| Compound | System | Method | Remark | ¹⁷O quadrupolar coupling constant C_Q [MHz] |
|---|---|---|---|---|
| a-InGaZnO4 cooled at a rate of 270 × 10¹² K/s | O atom (bonded to 1 In, 1 Ga and 1 Zn; to 2 In, 1 Ga and 1 Zn without the defect; 1.55 Å from the defect) at interstitial H (charge -1; as a hydroxyl; nearest metals Zn at 2.6 Å, In at 2.7 Å, In at 2.7 Å, In at 2.7 Å and In at 2.9 Å) | HSE06 on r2SCAN geometries | such values missed their lab check; a learned potential made the glass; it may ionize in a larger cell; metals trap two of the electrons, and in HSE06 such forms are almost never as stable as charge +1 | 3.05 |